Compound & Symmetry & Theory & Remark & Result \\
\hline
CaSr2Sb2 & P-3m1 & DFT (PBEsol) & - & electron effective mass 0.39 m0 \\
TiTaSi2 & Pmc2_1 & vdW-DF3-opt1 & doubtful: it includes the strain energy of another functional's geometry & heat of formation -0.60 eV per atom \\